{"formula": "tetragonal Zn2SnO4", "sg": "P4122", "case": "Co at the Zn position (Co(Zn)), lattice site of multiplicity 4 and Wyckoff letter a, bonded to 6 O, bond lengths averaging 2.13 Å", "xc": "r2SCAN meta-GGA", "remark": "this charge state isn't settled", "nearest-neighbour distance d_NN of Co (neighbour: O), charge +2 [Å]": 1.90, "magnitude of the Co displacement from its lattice site for defect charge +2 [Å]": 0.11, "nearest-neighbour distance d_NN of Co (neighbour: O), charge +1 [Å]": 1.95, "magnitude of the Co displacement from its lattice site for defect charge +1 [Å]": 0.14, "nearest-neighbour distance d_NN of Co (neighbour: O), charge 0 [Å]": 1.98, "magnitude of the Co displacement from its lattice site for defect charge 0 [Å]": 0.12}
{"formula": "the aqueous cleavage of the Ge-Ge bond of Ge(GeH3)(OH)F-GeH3 (a cluster model of germanium) by HF", "case": "3 further explicit waters, etchant at 1 mol/L, an alternative to the lowest path found, associative path", "xc": "PBE0-D3(BJ)/SMD//B3LYP-D4", "remark": "this method missed its lab check; ωB97M-V's barriers for Ge and SiGe are far above those from measured etch rates", "Gibbs free energy barrier at 25 °C (largest rise from the reactants or any preceding minimum) [kJ/mol]": 141.6}
{"formula": "an extra Mo atom in amorphous GeS2", "case": "charge +3, Fermi level at mid-gap, mean over cells' lowest sites", "xc": "DD-PBE0 on r2SCAN geometries", "remark": "not checked against measurements; a learned potential made the glass; the guest binds to a flaw of the glass in some cells; this method may prefer other sites", "solution energy relative to a free Mo atom [eV]": -2.97}
{"formula": "saddle-point configuration for an inward N hop at the Nb(110) surface", "case": "1.6 N/nm², most stable surface site ↔ most stable subsurface site within the top 2.15 Å", "xc": "rev-vdW-DF2", "N vibrational frequency (lower of two transverse modes, frozen lattice) [1/cm]": 415, "N local vibrational mode (LVM) frequency, higher of two normal to the migration path, host frozen [1/cm]": 639}
{"formula": "reaction H2* + Cl* → HCl* + H* on Ir(111) precovered with 7.8 Cl per nm²", "case": "periodic surface cell of 1.03 square nanometres", "xc": "r2SCAN+rVV10//rev-vdW-DF2", "remark": "not checked against measurements; the search may have missed a lower arrangement of the layer", "Δ_rE for separately adsorbed species [eV]": -0.01}
{"formula": "am-Ga2O3", "case": "Ga atom (neighbours O at 1.82, 1.84 and 1.87 Å; H at 1.53 Å; nearest metal Ga at 3.05 Å; 1.53 Å from the defect) at an O vacancy holding one H (charge -1; as H on metal; the missing O was bonded to 3 Ga; nearest metals Ga at 1.9 Å, Ga at 1.9 Å, Ga at 2.0 Å, Ga at 2.6 Å and Ga at 3.2 Å)", "xc": "r2SCAN meta-GGA", "remark": "not checked against measurements; a learned potential made the glass; metals trap two of the electrons; without the cell's charged background, about 0.2 eV higher per unit of positive charge; with the core hole its sign may differ", "initial-state chemical shift of the Ga 1s binding energy from its mean in the defect-free film [eV]": 0.17, "ΔE_B(Ga 1s, initial state) with respect to the same site in the defect-free cell [eV]": 0.02}
{"formula": "amorphous GaZnO_x (Ga/Zn = 1/5)", "case": "O atom (bonded to 1 Ga and 3 Zn; 3.43 Å from the defect) at interstitial H (charge -1; as a hydroxyl; nearest metals Zn at 2.4 Å, Ga at 2.4 Å, Zn at 2.5 Å, Zn at 2.7 Å and Zn at 2.7 Å)", "xc": "r2SCAN meta-GGA", "remark": "such values missed their lab check; a learned potential made the glass; metals trap two of the electrons, and in HSE06 such forms are almost never as stable as charge +1; includes a lasting rearrangement of the glass", "nuclear quadrupole coupling constant C_Q of ¹⁷O [MHz]": 2.80, "quadrupolar asymmetry parameter η_Q": 0.67}
{"formula": "formation of 2 H* from surface-bound H2 on the (110) facet of Mo with NH already adsorbed at an areal density of 12.5 nm⁻²", "case": "periodic surface cell of 1.12 square nanometres", "xc": "r2SCAN+rVV10//rev-vdW-DF2", "remark": "the same calculation in rev-vdW-DF2 missed its lab check on clean surfaces' barriers; it binds differently on the clean surface; the top lies below the separated reactants or products", "ΔΔE_TS (covered − clean, each vs. gas phase) [eV]": 0.28}
{"formula": "single Sb adatom at an A step (with a square microfacet) of Os(0001)", "xc": "r2SCAN+rVV10", "minimum Os distance at the step's foot [Å]": 2.79, "Bader partial charge at the base of the step [e]": 0.24, "magnitude of the Hirshfeld-partitioned spin moment at the step foot [μB]": 0.00}
{"formula": "CH3NCH adsorbed on Al/Cu-terminated η2-CuAl(001) (axes b < c < a)", "xc": "rev-vdW-DF2", "remark": "this method missed its lab check", "energy of formation from CH4(g), NH3(g) and H2(g) [eV]": 1.60}
{"formula": "cubic TaC", "sg": "Fm-3m", "case": "unsupported (100) film with a thickness of 0.45 nm, made, 2 atomic layers thick, [011] transport direction, T = 300 K", "xc": "PBEsol + non-self-consistent spin-orbit coupling on rescaled r2SCAN geometries", "remark": "not checked against measurements", "width-normalized ballistic conductance at ΔE_F = -0.2 eV [G₀/nm]": 5.66, "width-normalized ballistic conductance at ΔE_F = -0.1 eV [G₀/nm]": 5.82, "width-normalized ballistic conductance at ΔE_F = +0.1 eV [G₀/nm]": 6.42, "width-normalized ballistic conductance at ΔE_F = +0.2 eV [G₀/nm]": 6.62}
{"formula": "Si(111), with one OH on each top Si atom", "case": "ordered monolayer of the aminosilane C16H37NSi (O-H* + R-SiMe2(NMe2) → O-SiMe2R* + HNMe2, R = dodecyl), 2.23 molecules per nm², 2 per cell", "xc": "r2SCAN+rVV10 on rev-vdW-DF2 geometries", "remark": "not checked against measurements", "reaction energy per molecule relative to the uncoated surface and gas-phase molecules (negative = favorable) [eV]": -1.57}
{"formula": "α-cristobalite SiO2(101) surface with 4.9 single silanol groups/nm²", "case": "reaction O-GaMe2* + N2O → O-GaMe(OMe)* + N2 (oxidant's insertion; following O-H* + GaMe3 → O-GaMe2* + CH4; the grafted Ga is bonded to one O and one OH of the surface), computational cell spanning 1.63 nm^2", "xc": "transition-state theory on HSE06-D3(BJ)//r2SCAN+rVV10 with a CCSD(T) cluster correction", "remark": "not checked against measurements", "decadic logarithm of the unimolecular rate constant (s⁻¹) for reaction of the adsorbed complex at 300 °C": -5.5, "decadic logarithm of the unimolecular rate constant (s⁻¹) for reaction of the adsorbed complex at 400 °C": -2.8}
{"formula": "amorphous InGaO_x (In/Ga = 1/1)", "case": "In atom (bonded to 4 O and 1 H; to 5 O without the defect; 1.84 Å from the defect) at interstitial H (charge -1; as H on metal; nearest metals Ga at 1.7 Å, In at 1.8 Å, Ga at 2.7 Å, In at 3.1 Å and Ga at 3.3 Å)", "xc": "r2SCAN meta-GGA", "remark": "not checked against measurements; a learned potential made the glass; usually not the lowest form at this charge; includes a lasting rearrangement of the glass; without the cell's charged background, about 0.2 eV higher per unit of positive charge; with the core hole its sign may differ", "initial-state chemical shift of the In 1s binding energy from its mean in the defect-free film [eV]": 0.76, "ΔE_B(In 1s, initial state) with respect to the same site in the defect-free cell [eV]": 0.69}
{"formula": "amorphous In-Ga-Zn oxide (In:Ga:Zn = 2:1:1)", "case": "Zn atom (bonded to 5 O; to 4 O without the defect; 3.49 Å from the defect) at an O vacancy (charge 0; the missing O was bonded to 1 In and 2 Ga; nearest metals Ga at 1.1 Å, Ga at 1.7 Å, In at 2.6 Å, In at 3.0 Å and Zn at 3.3 Å)", "xc": "LAK on r2SCAN geometries", "remark": "such values missed their lab check; a learned potential made the glass", "⁶⁷Zn C_Q [MHz]": -31.3}
{"formula": "GaP", "case": "H interstitial defect next to N at the P position (H(i)–N(P)), defect charge +1, point group C3v", "xc": "PBEsol at r2SCAN's lattice", "defect bond length d_N-H from a single-k-point calculation in the 64-site supercell [Å]": 1.038}